Computed values

[DFT-HSE06] potassium yttrium telluride KYTe4 [P4/nbm, No. 125]: shear modulus (Hill average) = 17.14 GPa, Young's modulus (Hill average) = 42.73 GPa, elastic constant C11 = 63.99 GPa, elastic constant C12 = 38.93 GPa, elastic constant C13 = 9.35 GPa, elastic constant C33 = 34.81 GPa